Computed values

At the PBEsol level, Si: silicon with 1 F, 1 Sb and 1 Si added, structure 114e1d shows an energy relative to the initial configuration of -0.14 eV.